Calculated properties

A (10-10) surface slab of Ga3 Sr2 Zn6 (thickness ≈ 13 Å, indices referred to the ordered cell, Tl substituted for the outermost Ga) was studied in r2SCAN, where its density of states within about 0.2 eV of the Fermi level equals 0.331 states/eV per atom.
A (1 0 0) slab of N4 Nb1 Ti4 (I4/m) (13.3 Å thick film) was studied in HSE03, where its density of states within about 0.2 eV of the Fermi level equals 0.368 states/eV per atom.
Within r2SCAN, a (1 0 0) slab of Au1 Hf1 Ta1 (P4/nmm) (6.9 Å thick film) is found to have a density of states within about 0.2 eV of the Fermi level of 0.991 states/eV per atom.
Within PBEsol, a (1 0 0) slab of B4 Nb1 Ti2 (Immm) (7.6 Å thick film) is found to have a density of states within about 0.2 eV of the Fermi level of 0.503 states/eV per atom.
Within r2SCAN, the (001) surface of LaIn3Bi2 (C2/c) (9.2 Å film) is found to have a density of states within about 0.2 eV of the Fermi level of 0.342 states/eV per atom.
Within HSE06+D3(BJ), an ultrathin sheet of Mo1 Re1 Se4 (Pmmn) (thickness of 2 layers) is found to have a density of states within about 0.2 eV of the Fermi level of 0.355 states/eV per atom.
Within SOGGA, ScRhCuSi2 (I-4m2) is found to have a density of states within about 0.2 eV of the Fermi level of 0.635 states/eV per atom.
Within HLE17, an ultrathin sheet of Nb2 Te6 Zr1 (C2/m) (1 layer thick) (remark: doubtful: the cells may differ in a second way, such as a distortion that only some of them made, so their differences needn't come from the stated change) is found to have a density of states within about 0.2 eV of the Fermi level of 0.764 states/eV per atom.
Fe1 Pt4 Zn1 (P4/mmm) was studied in PBEsol, where its density of states within about 0.2 eV of the Fermi level equals 0.580 states/eV per atom, its spin polarisation near the Fermi level equals -14.57 %, its shear modulus (Hill average) equals 88.58 GPa, its Young's modulus (Hill average) equals 236.6 GPa, its elastic constant C11 equals 429.0 GPa and its elastic constant C12 equals 120.2 GPa.
Within BEEF-vdW, a (1 0 0) slab of B4 Co2 Ta1 (Immm) (7.6 Å thick film) is found to have a density of states within about 0.2 eV of the Fermi level of 0.497 states/eV per atom.
Ge6 Mo1 Zr2 (C222) was studied in r²SCAN+SOC, where its density of states within about 0.2 eV of the Fermi level equals 0.264 states/eV per atom.
Within HSE06, a (1 0 0) slab of B2 Ir1 La1 Ru1 (I-4m2) (7.8 Å thick film) is found to have a density of states within about 0.2 eV of the Fermi level of 0.355 states/eV per atom.
Within r2SCAN, Co3 Rh1 Ru2 (P3m1) is found to have a density of states within about 0.2 eV of the Fermi level of 0.932 states/eV per atom, a spin polarisation near the Fermi level of -22.43 %, a shear modulus (Hill average) of 113.0 GPa, a Young's modulus (Hill average) of 295.2 GPa, an elastic constant C11 of 418.7 GPa and an elastic constant C12 of 180.4 GPa.
A (1 1 0) slab of Ca1 La1 S2 (P4/mmm) (17.2 Å thick film) was studied in HISS+SOC, where its density of states within about 0.2 eV of the Fermi level equals 0.241 states/eV per atom.
Ag1 Co1 Ti4 (P4/mmm) was studied in HSE06, where its density of states within about 0.2 eV of the Fermi level equals 0.461 states/eV per atom, its spin polarisation near the Fermi level equals 12.02 % and its largest spin moment on one atom equals 1.554 μB.
Within PBEsol, a (100) film of CrRh8 (about 8 Å thick ({110} on the underlying cubic axes), with Ir for the outermost Rh) is found to have a density of states within about 0.2 eV of the Fermi level of 1.266 states/eV per atom.